compound & space group & case & method & volume [Å³ per atom] \\
\hline
NbMoSn2S8 & Pmm2 & +1.5% biaxial strain in the (010) plane & PBE+D3(BJ) & 20.8 \\
NiCoF2Cl2 & Cmmm & - & MACE-MPA-0 (machine-learned potential) & 16.3 \\
Cu2InGaSe4 & I-4 & - & CHGNet 0.3.0 (machine-learned potential) & 24.0 \\
orthorhombic Sn$_{2}$PbSi & Pmm2 & - & PET-OMAD-S (machine-learned potential) & 32.1 \\